DFT results

* SiH2I2 adsorbed on silicon-terminated CoSi2(111) with a precoverage of 3.4 ethylcyclopentadienyl per nm², 1.49 nm² cell: optB88-vdW//rev-vdW-DF2 (remark: the same calculation in rev-vdW-DF2 missed its lab check on clean surfaces; the layer has a lower arrangement that the search missed; the clean surface's cell may differ in width) adsorption energy penalty vs. the clean surface (positive = weaker binding) -0.03 eV
* SiHI2 adsorbed on Si-terminated C54-TiSi2(111) precovered with 1.7 C6H6 per nm², 1.82 nm² cell: RPBE//rev-vdW-DF2 (remark: the same calculation in rev-vdW-DF2 missed its lab check on clean surfaces; the clean surface's cell may differ in width) adsorption energy penalty vs. the clean surface (positive = weaker binding) 0.02 eV
* SiHI2 adsorbed on Si-terminated Mo3Si(110) precovered with 8.9 Cl per nm², 1.35 nm² cell: RPBE//rev-vdW-DF2 (remark: the same calculation in rev-vdW-DF2 missed its lab check on clean surfaces; the surface itself rearranges; an adsorbed state may be short-lived) adsorption energy penalty vs. the clean surface (positive = weaker binding) 2.53 eV
* Rh(CH2CHCH2)2 adsorbed on Rh(111) precovered with 3.8 N per nm², 1.57 nm² cell: rev-vdW-DF2 (remark: this method missed its lab check on clean surfaces; the clean surface was searched harder than the layer; the clean surface's cell may differ in width) adsorption energy penalty vs. the clean surface (positive = weaker binding) 0.20 eV
* H2* on Mo(110) at an EtCp precoverage of 2.3 nm⁻², 1.75 nm² cell: rev-vdW-DF2 (remark: this method missed its lab check on clean surfaces; an adsorbed state may be short-lived; it may split as it lands; the clean surface's cell may differ in width) adsorption energy penalty vs. the clean surface (positive = weaker binding) 0.24 eV
* H2O2 on Ir(111) in the presence of preadsorbed Cp (1.9 × 10¹⁴ cm⁻²), 1.61 nm² cell: r²SCAN+rVV10//rev-vdW-DF2 (remark: the same calculation in rev-vdW-DF2 missed its lab check on clean surfaces; the layer has a lower arrangement that the search missed; the clean surface's cell may differ in width) adsorption energy penalty vs. the clean surface (positive = weaker binding) -0.02 eV
* CH3CH2I on Ru(0001) in the presence of preadsorbed Cp (1.9 × 10¹⁴ cm⁻²), 1.59 nm² cell: rev-vdW-DF2 (remark: this method missed its lab check on clean surfaces; the clean surface's cell may differ in width) adsorption energy penalty vs. the clean surface (positive = weaker binding) 0.17 eV
* SiH2I adsorbed at Co/Si-terminated CoSi(100) with 3.2 nm⁻² of pre-adsorbed Me-amd, 1.56 nm² cell, Me-amd: N,N'-dimethylacetamidinate: rev-vdW-DF2 (remark: this method missed its lab check on clean surfaces; the layer has a lower arrangement that the search missed; the clean surface's cell may differ in width) adsorption energy penalty vs. the clean surface (positive = weaker binding) 1.20 eV